Crystal & Space group & Theory & Net moment [μB per atom] \\
\hline
LaAg$_{3}$Sn$_{2}$ & P6/mmm & r2SCAN+rVV10 & 0.00 \\
galenobismutite (PbBi$_{2}$S$_{4}$) & - & DFT (r2SCAN) & 0.00 \\
GdMg2Sn & P4/mmm & DFT (r2SCAN) & 0.00 \\
Zr$_{3}$ZnC & Cmcm & DFT (r2SCAN) & 0.00 \\